We ran SCAN on monoclinic LiAs3O8 (C2/m, No. 12) and found that its calculated band gap E_g is 1.88 eV.